{"formula": "CsBe4P3", "sg": "P4/mmm", "case": "+2% uniaxial strain along [100], other dimensions held", "xc": "DFT-r2SCAN", "remark": "doubtful", "static dielectric constant": 16.4}
{"formula": "ordered Rb0.5Li0.5Cl", "sg": "No. 129", "case": "uniaxial strain ∥ [001]: +1.6%", "xc": "DFT-r2SCAN", "static dielectric constant": 7.0}
{"formula": "ordered MgSn0.5Ge0.5N2", "sg": "No. 7", "xc": "DFT-PBEsol", "static dielectric constant": 9.8}
{"formula": "MgLi2GeTe4", "sg": "No. 82", "xc": "DFT-PBEsol", "static dielectric constant": 9.4}
{"formula": "hawleyite (CdS)", "xc": "DFT-PBEsol", "remark": "doubtful", "static dielectric constant": 9.9, "measured": "CdS (wurtzite, P63mc): static permittivity 10 (300 K)"}
{"formula": "NaCa2PO", "sg": "P4/mmm", "xc": "SOGGA", "remark": "doubtful", "static dielectric constant": 27.1}
{"formula": "α-rhombohedral B", "case": "-2.4% biaxial strain parallel to (0001)", "xc": "DFT-PBEsol", "remark": "doubtful", "static dielectric constant": 9.7, "measured": "unstrained B (β-rhombohedral, R-3m): static permittivity 11.55 (DC)"}
{"formula": "TiCaN2", "sg": "No. 122", "xc": "DFT-PBEsol", "static dielectric constant": 17.5}
{"formula": "TeO2", "sg": "No. 43", "xc": "DFT-PBEsol", "remark": "doubtful: it relaxed to a cell whose proportions differ from the given one's by over 8%", "static dielectric constant": 18.4, "measured": "TeO2 (P41212): static permittivity 23.4 (single crystal, 298 K)"}
{"formula": "Na2MoO2Te2", "sg": "C2/c", "xc": "DFT-PBEsol", "remark": "doubtful", "static dielectric constant": 8.1}
{"formula": "SnMgLi2Se2Te2", "sg": "No. 5", "xc": "DFT-r2SCAN", "static dielectric constant": 8.1}
{"formula": "HfCaSi2O7", "sg": "No. 5", "xc": "DFT-r2SCAN", "static dielectric constant": 11.2}
{"formula": "ordered AlP0.2As0.2Sb0.6", "sg": "No. 44", "case": "at p = 1 GPa", "xc": "DFT-PBEsol", "remark": "doubtful", "static dielectric constant": 12.6}
{"formula": "Al4CO4", "sg": "Cmc21", "case": "+2% uniaxial strain along [010]", "xc": "DFT-r2SCAN", "static dielectric constant": 5.9}
{"formula": "ordered Ge0.5Si0.5O2", "sg": "No. 65", "xc": "DFT-PBEsol", "static dielectric constant": 12.5}
{"formula": "Ag2RbCl3", "sg": "No. 71", "xc": "DFT-PBEsol", "static dielectric constant": 10.3}